Computed values

According to optB86b-vdW on r2SCAN geometries, the point defect Zr_W in tetragonal WSi2 (I4/mmm) (remark: not checked against measurements; may not be converged with the cell's size) has a solution energy (against bulk Zr and bulk W) of 0.23 eV.

According to r2SCAN+rVV10, one N2 molecule in Al3O3N glass (lowest-energy site in one cell, centered 2.08 Å from the nearest atom of the pristine glass, shortest contact N–O 2.34 Å) (remark: not checked against measurements; a learned potential made the glass; for the intact gas, which may also react with the glass) has a solution energy (from the free gas, negative if bound) of 1.76 eV and a zero-point correction to the solution energy of 0.07 eV.

At the optB86b-vdW on r2SCAN geometries level, Na on Si's site in Ni2Si (Pnma) (rich limits set by the pure elements or spontaneous vacancies, ignoring other compounds) (remark: not checked against measurements) shows a solution energy (Ni-rich, Na from bulk Na) of 1.28 eV and a solution energy (Si-rich, Na from bulk Na) of 2.89 eV.

At the PBEsol on r2SCAN geometries level, the point defect Ir_N in hexagonal TaN (P-62m) (remark: not checked against measurements; may not be converged with the cell's size) shows a solution energy (against bulk Ir and N2) of 8.24 eV.

At the RPBE on r2SCAN geometries level, an extra Be atom in amorphous WSi2 (relaxed from the largest voids, mean over sites) (remark: not checked against measurements; a learned potential made the glass; the glass settled further at some sites) shows a solution energy (against bulk Be) of -0.07 eV.

At the r²SCAN level, the point defect S_i in cubic Ni3Al (Pm-3m) (S absorbed from S2 gas into its preferred site, coordinated to 6 Ni) (remark: not checked against measurements; run without spin, though r2SCAN would give the crystal moments) shows a solution energy (without zero-point energy) of 0.65 eV and a solution energy (with zero-point energy) of 0.72 eV.

At the PBEsol on r2SCAN geometries level, the point defect Ge_C in tetragonal Ti2CN (I41/amd) (chemically ordered alloy) (remark: not checked against measurements) shows a solution energy (against bulk Ge and diamond) of 4.48 eV.

According to RPBE on r2SCAN geometries, a vanadium-for-Cu substitution in tetragonal CuAl2 (I4/mcm) (rich limits from the elemental reference phases or the onset of spontaneous vacancy formation, neglecting secondary compound phases) (remark: not checked against measurements) has a solution energy (Cu-rich, V from bulk V) of 1.05 eV and a solution energy (Al-rich, V from bulk V) of 0.60 eV.

At the PBEsol on r2SCAN geometries level, Ta on Nb's site in NbN (P-6m2) (rich limits set by the pure elements or spontaneous vacancies, ignoring other compounds) (remark: not checked against measurements) shows a solution energy (Nb-rich, Ta from bulk Ta) of -0.02 eV and a solution energy (N-rich, Ta from bulk Ta) of -2.69 eV.

According to r²SCAN, interstitial Zr in amorphous Si3N4 (+3 charge state, Fermi level at the middle of the gap, averaged over supercells using the most stable site in each) (remark: not checked against measurements; a learned potential made the glass; the guest binds to a flaw of the glass in some cells) has a solution energy (against bulk Zr) of 1.65 eV and a solution energy (against a free Zr atom) of -4.01 eV.

At the optB86b-vdW on r2SCAN geometries level, Pd on V's site in V2N (P-31m) (remark: not checked against measurements) shows a solution energy (against bulk Pd and bulk V) of 2.92 eV.

According to RPBE on rescaled r2SCAN geometries, the V_Nb–H complex in hexagonal NbB2 (P6/mmm) (H adjacent to 1 B, relative to the defect-free crystal and gas-phase H2, pure Nb as reservoir for the removed Nb) (remark: not checked against measurements; the real crystal is probably full of vacancies, unlike this ideal one) has a solution energy (without zero-point energy) of 2.67 eV and a solution energy (with zero-point energy from r2SCAN) of 2.74 eV.

According to r2SCAN+rVV10 on rescaled r2SCAN geometries, the V_C–O complex in cubic NbC (Fm-3m) (O adjacent to 6 Nb, relative to the defect-free crystal and gas-phase O2, pure C as reservoir for the removed C) (remark: not checked against measurements; the defect's cell may have distorted, which slightly raises its energy) has a solution energy (without zero-point energy) of -3.11 eV and a solution energy (with zero-point energy from r2SCAN) of -3.10 eV.

According to PBEsol on r2SCAN geometries, interstitial Ni in TaB2 (P6/mmm) (remark: not checked against measurements; it pushes an atom of B off its site) has a solution energy (against bulk Ni) of 4.31 eV.

According to r2SCAN+rVV10 on r2SCAN geometries, interstitial Co in amorphous As2Se3 (+3 charge state, Fermi level at the middle of the gap, averaged over supercells using the most stable site in each) (remark: not checked against measurements; a learned potential made the glass; charge or spin leaves the guest in some cells; the guest binds to a flaw of the glass in some cells) has a solution energy (against bulk Co) of 1.70 eV and a solution energy (against a free Co atom) of -3.19 eV.

According to PBEsol on r2SCAN geometries, interstitial Cd in HfC (Fm-3m) (remark: not checked against measurements; it pushes an atom of C off its site) has a solution energy (against bulk Cd) of 8.91 eV.